HSE gives the S-vacancy pair (S_N–V_N) in c-boron nitride (charge +1, spin 1/2, about Cs symmetry, nucleus: B with 3 N at 1.50 to 1.55 Å, with the most spin, mean of 2 alike) (remark: a lower, rearranged state exists; in a test radical the isotropic part was over 25% off the all-electron value) a ¹¹B Fermi contact term A_iso of 98.1 MHz and a ¹¹B anisotropic hyperfine constant b (A∥ = a + 2b) of 16.9 MHz.